DFT results

1. ordered PdGe0.25Si0.75 (Pm, No. 6), +2% uniaxial strain along [100], other dimensions held: GGA-PBEsol DOS within ~0.2 eV of EF 0.263 states/eV per atom
2. Sr2FeCuO6 (Fm-3m): GGA-PBEsol theoretical density 5.881 g/cc, mean nearest-neighbour distance 2.033 Å, unit cell dimension a 7.613 Å, average Cu-site bond length (6 nearest neighbors) 1.950 Å